r²SCAN+U+rVV10 gives CoPt(NH3)4(C2O4)2·4H2O (I222) a nitrogen 2p occupation number per atom of 4.3, a DOS-weighted average of E − E_VBM over occupied N 2p states of -6.03 eV, a hydrogen 1s occupation number per atom of 0.4, a DOS-weighted average of E − E_VBM over occupied H 1s states of -7.33 eV, a cobalt 3d occupation number per atom of 7.2 and a DOS-weighted average of E − E_VBM over occupied Co 3d states of -1.88 eV.